{"compound": "MgAg2Zn10", "space_group": "#69", "method": "r²SCAN", "resistivity times mean free path along worst axis [×10⁻¹⁶ Ω m²]": 15.5}
{"compound": "LiV3O(PO4)3", "space_group": "#11", "method": "r2SCAN+U", "net magnetic moment [μB per atom]": 0.25}
{"compound": "Ti2V2Mo3", "space_group": "#166", "method": "r²SCAN", "magnetisation [T]": 0.34, "spin polarisation at Fermi level [%]": -41}
{"compound": "ZnSiF6", "space_group": "P-31c", "method": "r²SCAN", "calculated least direct gap [eV]": 6.99}